First-principles data

Formula	Symmetry	Case	Theory	Remark	Result
Mo(NMe2)4 adsorbed on amorphous SiO2 with 4.1 F per nm²	-	not dissociated, surface concentration 0.69E14 cm-2	RPBE-D3//r2SCAN+rVV10	not checked against measurements; one small patch, and a learned potential made the glass; the surface is metastable, as it has a lower form; at best metastable, as a reacted form is lower in r2SCAN+rVV10	binding energy to the surface (negative if bound) -0.52 eV
wurtzite GaN with Mg on 16.7% of the cation sites and Ge on 16.7% of the cation sites	-	stress-free, one quasi-random Ga32Mg8Ge8N48 cell	PBEsol	not checked against measurements	thickness-mode electromechanical coupling coefficient kt² 2.1 %
a-InGaZnO₄ surface, no adsorbates	-	etch step CH3Cl(g) → CH3 (on 1 O) + Cl (on 2 Zn) (CH3Cl breaking its C-Cl bond), surface unit cell of 1.16 nm²	transition-state theory on RPBE//r2SCAN+rVV10	not checked against measurements; one patch of a glass that a learned potential made	log10 of the rate in s⁻¹ at which a free site reacts over the barrier with the gas at 1 Torr, 250 °C -2.7; log10 of the rate in s⁻¹ at which a free site reacts over the barrier with the gas at 1 Torr, 600 °C -0.6; log10 k (k in s⁻¹) at 25 °C, starting from the adsorbed state 0.0; log10 k (k in s⁻¹) at 250 °C, starting from the adsorbed state 5.2; log10 k (k in s⁻¹) at 600 °C, starting from the adsorbed state 8.0
polar orthorhombic zirconium dioxide	-	iridium replacing zirconium	DD-RSH-CAM	-	distance between Ir and its nearest neighbor O in the +3 charge state 1.84 Å; Ir off-site displacement, q = +3 0.15 Å; distance between Ir and its nearest neighbor O in the +2 charge state 1.81 Å; Ir off-site displacement, q = +2 0.34 Å; distance between Ir and its nearest neighbor O in the +1 charge state 1.81 Å; Ir off-site displacement, q = +1 0.33 Å
clean (100) surface of TiN	-	reaction [C2H6N]* + Ru(PhEt)(Et-chd) → [C2H6N]Ru(PhEt)* + Et-chd (Ru(PhEt)(Et-chd) = (1-ethyl-1,4-cyclohexadiene)(ethylbenzene)ruthenium) at a full inhibitor layer of bis(dimethylamino)dimethylsilane (bound by SiMe2(NMe2)2 → SiC4H12N* + C2H6N*; 1.1 per nm²), less one molecule per cell,, cell footprint 1.78 nm², gas pressure set to 10 Pa	transition-state theory on r2SCAN+rVV10	not checked against measurements; from a constrained structure, not a true saddle; its electronic state is in doubt; with estimated vibrations	log10 of net reaction events per site per second at 150 °C, disregarding competing reactions -32.1; log10 of net reaction events per site per second at 250 °C, disregarding competing reactions -25.8; log10 of net reaction events per site per second at 350 °C, disregarding competing reactions -21.9
bixbyite In2O3	Ia-3	Ga on In's site, charge +1, spin 1/2, on the In site with 6 O at a mean 2.18 Å, about C1 symmetry, nucleus: Ga with 6 O at 1.97 to 2.13 Å, part of the defect, 2.13 Å from the atom with the most spin	DD-PBE0 on HSE06 geometries	the isotropic part lacks core polarization	isotropic hf interaction constant a of ⁶⁹Ga -45.2 MHz; axial hyperfine coupling constant b of ⁶⁹Ga (with A∥ = a + 2b) -0.67 MHz
Rh(hfac)(CO)2 adsorbed on Rh(211)	-	hfac: hexafluoroacetylacetonate	rev-vdW-DF2	-	shortest Rh-Rh bond length at the adsorbate/surface interface 2.64 Å; smallest bond length between C of the adsorbate and Rh of the surface 1.99 Å; smallest bond length between O of the adsorbate and Rh of the surface 2.04 Å; longest rhodium-carbon bond length in the adsorbate 2.04 Å; longest carbon-oxygen bond length in the adsorbate 1.32 Å; largest C-C bond length inside the adsorbate 1.56 Å
clean C54-TiSi₂(001) slab	-	surface Ti atom (bonded to 8 Si, and to Cl of the adsorbate; 0.1 Å above the adsorbate-free surface's top heavy atom) beside reacted SiMe3Cl (split into C3H9Si (on Si and Ti) and Cl (on Ti)), adsorption density 0.64 nm⁻²	r2SCAN+rVV10	the thin slab distorts; the surface is metastable, as it has a lower form; other products may be lower	minimum Ti–Si bond length 2.64 Å; longest Ti–Si bond 2.94 Å; Ti(surface)-Cl(adsorbate) bond distance 2.28 Å
antipolar orthorhombic (Pbca) HfO2 with Y on 3.12% of the cation sites and Ta on 3.12% of the cation sites	-	stress-free, one quasi-random Hf30YTaO64 cell	r2SCAN	not checked against measurements	energy difference from the polar Pca2_1 phase, E − E(Pca2_1) -15.9 meV per formula unit
homogeneous gas-phase protolytic reaction between WOCl₄ and HCOOH producing WO(HCOO)Cl₃ and HCl	-	-	ωB97X-D3(BJ)	-	activation entropy ΔS‡ at 298 K and 1 bar for the singlet pathway from isolated reactants -152.3 J/(mol K); vibrational zero-point component of Δ‡H on the singlet PES referenced to the separated reactants -7.5 kJ mol⁻¹
Si(nPr)(OMe)3 adsorbed on bare W(110)	-	not dissociated, surface concentration 0.67E14 cm-2	r2SCAN+rVV10	this method missed its lab check; partly dissociated, with a bond stretched by over 18%; at best metastable, as a reacted form is lower in r2SCAN+rVV10	binding energy to the surface (negative if bound) -2.39 eV
gallium zinc oxide (amorphous, 1 Ga per 2 Zn)	-	Ga atom (neighbours O at 1.79, 1.81, 1.85 and 1.91 Å; nearest metal Zn at 2.78 Å; 3.56 Å from the defect) at an O vacancy (charge +1; the missing O was bonded to 2 Ga and 2 Zn; nearest metals Ga at 1.7 Å, Zn at 2.4 Å, Zn at 2.7 Å, Ga at 2.9 Å and Zn at 3.3 Å)	r2SCAN	not checked against measurements; a learned potential made the glass; it may ionize in a larger cell; this method's Ga and In couplings were 30 to 70% too small in two measured radicals; the isotropic part lacks core polarization; this form is never the stable one in HSE06	A_iso(⁶⁹Ga) 31.1 MHz; ⁶⁹Ga hyperfine tensor eigenvalue closest to zero 29.1 MHz; principal ⁶⁹Ga HFCC (middle in magnitude) 29.9 MHz; largest-magnitude ⁶⁹Ga A-tensor principal component 34.2 MHz